Calculated properties

The (001) surface of CsSmZnTe3 (Cmcm) (ending in half a plane of CsZnTe over Te, from the bulk band edges) was studied in r2SCAN+rVV10 (remark: 4f levels left out), where its ionisation energy equals 4.59 eV.